First-principles data

Within r2SCAN meta-GGA, ScHf3N4 (Cmmm) is found to have a plasma energy (minimum over polarisation directions) of 7.30 eV, an E_p,mid/E_p,max of the three principal plasma energies of 0.94, an α_sol (flat surface) of 13 %, a visible light transmission (VLT) at 200 nm film thickness of 0.00 %, a LSPR quality factor −ε′/ε″ (λ = 555 nm) of 8.96 and a R at 555 nm of 93 %.